the reaction cyclo[CH(SiI2)CHCHCHCH]* → (Cp)* + SiI2* on Si/Ti-terminated Ti5Si3(0001); harmonic transition-state theory on r²SCAN+rVV10//rev-vdW-DF2 (remark: the same calculation in rev-vdW-DF2 missed its lab check on barriers; run without spin, with rev-vdW-DF2's change with spin added; the program warned about an electronic state); lg(k_rev/s⁻¹) at 300 °C, site-normalised, unit coverages -9.3
SiH₂I₂* → SiH₂I* + I* on Co/Si-terminated CoSi(100) with 1.9 EtCp/nm² preadsorbed, supercell area of 1.56 nm²; harmonic transition-state theory on optB88-vdW//rev-vdW-DF2 (remark: the same calculation in rev-vdW-DF2 missed its lab check on clean surfaces' barriers; the barrier may be too low, as DFT didn't follow the whole path); lg(k_rev/s⁻¹) at 300 °C, site-normalised, unit coverages 0.2; log10 of the unblocked reaction probability per gas-surface encounter at 300 °C (no blocking by the layer) 0.0
the reaction Ir(cyclo[CCH2CH2CHCHCH2CH2CH])(Cp)* → Ir(Cp)* + cyclo[CCH2CH2CHCHCH2CH2CH]* on Ir(100); harmonic transition-state theory on r²SCAN+rVV10//rev-vdW-DF2 (remark: the same calculation in rev-vdW-DF2 missed its lab check on barriers; the saddle is mainly another motion than the bond's breaking; further bonds break past the saddle); lg(k_rev/s⁻¹) at 300 °C, site-normalised, unit coverages -0.5
reaction N2H4* → 2 NH2* on Rh(211) precovered with 1.7 hfac per nm², 1.78 nm² cell, hfac: hexafluoroacetylacetonate; harmonic transition-state theory on optB88-vdW//rev-vdW-DF2 (remark: the same calculation in rev-vdW-DF2 missed its lab check on clean surfaces' barriers; the layer has a lower arrangement that the search missed; the search may have missed a lower arrangement of the layer); lg(k_rev/s⁻¹) at 300 °C, site-normalised, unit coverages -5.7
reaction MoH2Cp2* → MoH2(Cp)* + (Cp)* on Mo(110); harmonic transition-state theory on RPBE//rev-vdW-DF2 (remark: it probably has a faster way to split); lg(k_rev/s⁻¹) at 300 °C, site-normalised, unit coverages 5.6; log₁₀ of the surface reaction probability per collision from the gas phase at 300 °C 0.0
the reaction MoN(PF3)2* → MoN(PF3)* + PF3* on Mo/N-terminated β-Mo2N(001); harmonic transition-state theory on rev-vdW-DF2 (remark: this method missed its lab check on barriers; a ligand is bound by another atom than usual; the barrier may be too low, as DFT didn't follow the whole path; an earlier saddle may be higher); lg(k_rev/s⁻¹) at 300 °C, site-normalised, unit coverages 4.6
reaction SiH₂I₂* → SiHI₂* + H* on Si-terminated TaSi₂(101̄2) precovered with 3.9 N(CH₃)₂ per nm², supercell area of 1.53 nm²; harmonic transition-state theory on rev-vdW-DF2 (remark: this method missed its lab check on clean surfaces' barriers; the surface itself rearranges; the layer rearranges into a higher form than its reference, and a lower one may exist; the barrier may be far too high, as the top wasn't joined to the reactant; no saddle, as the path falls straight to the products); lg(k_rev/s⁻¹) at 300 °C, site-normalised, unit coverages 6.3
Si₂H₆* → SiH₃SiH₂* + H* on Ru(0001) precovered with 11.8 F/nm², supercell area of 1.02 nm²; harmonic transition-state theory on RPBE//rev-vdW-DF2 (remark: an adsorbed state may be short-lived; the barrier may be too high, as the path starts above the reactants' lowest state; an earlier saddle may be higher); lg(k_rev/s⁻¹) at 300 °C, site-normalised, unit coverages 4.7
reaction Al(EtCp)(CH3)2* → Al(CH3)2* + (EtCp)* on Al-terminated Ni2Al3(10-11); harmonic transition-state theory on optB88-vdW//rev-vdW-DF2 (remark: the same calculation in rev-vdW-DF2 missed its lab check on barriers); lg(k_rev/s⁻¹) at 300 °C, site-normalised, unit coverages 6.4; log₁₀ of the surface reaction probability per collision from the gas phase at 300 °C 0.0
reaction HCl* → Cl* + H* on Si-terminated PtSi(011) (axes b < a < c) precovered with 6.3 Cl per nm², supercell area of 1.58 nm²; harmonic transition-state theory on optB88-vdW//rev-vdW-DF2 (remark: the same calculation in rev-vdW-DF2 missed its lab check on clean surfaces' barriers; the layer rearranges into a higher form than its reference, and a lower one may exist; the surface itself rearranges); lg(k_rev/s⁻¹) at 300 °C, site-normalised, unit coverages 6.2
decomposition of SiH₂Cl₂* to SiHCl₂* + H* over silicon-terminated CoSi₂(111) with preadsorbed cobalt (5.4 atoms/nm²), supercell area of 1.12 nm²; harmonic transition-state theory on rev-vdW-DF2 (remark: this method missed its lab check on clean surfaces' barriers); lg(k_rev/s⁻¹) at 300 °C, site-normalised, unit coverages 12.1; log₁₀ of the surface reaction probability per collision from the gas phase at 300 °C 0.0
the reaction SiH2I2* → SiH2I* + I* on Si-terminated IrSi(011) (axes b < a < c) precovered with 4.4 PF3 per nm², 1.57 nm² cell; harmonic transition-state theory on optB88-vdW//rev-vdW-DF2 (remark: the same calculation in rev-vdW-DF2 missed its lab check on clean surfaces' barriers; an adsorbed state may be short-lived); lg(k_rev/s⁻¹) at 300 °C, site-normalised, unit coverages -1.4
the reaction SiH2I2* → SiH2I* + I* on Ni-terminated δ-Ni2Si(100) (axes b < a < c) precovered with 5.7 CO per nm², 1.05 nm² cell; harmonic transition-state theory on RPBE//rev-vdW-DF2 (remark: the layer rearranges into a higher form than its reference, and a lower one may exist); lg(k_rev/s⁻¹) at 300 °C, site-normalised, unit coverages 2.0; log10 of the unblocked reaction probability per gas-surface encounter at 300 °C (no blocking by the layer) -9.7
Si₃H₈* → SiH₃SiH₂SiH₂* + H*, Ni/Si-terminated NiSi(111), 1.3 iPr-amd nm⁻² precoverage, 1.54 nm² cell, iPr-amd: N,N'-diisopropylacetamidinate; harmonic transition-state theory on optB88-vdW//rev-vdW-DF2 (remark: the same calculation in rev-vdW-DF2 missed its lab check on clean surfaces' barriers; getting through the layer probably has a higher barrier); lg(k_rev/s⁻¹) at 300 °C, site-normalised, unit coverages 2.6; log10 of the unblocked reaction probability per gas-surface encounter at 300 °C (no blocking by the layer) -0.9